hexagonal Fe7C3 by r2SCAN+DMFT at 600 K with a fixed double counting → resistivity change with the assumed scattering rate scaled by 0.1 9 %, electronic contribution to the thermal conductivity of the paramagnetic phase at 600 K (DMFT) 15.2 W/m-K
ZrNiGa in P-62m by DFT-r2SCAN → ΔE_f -0.69 eV per atom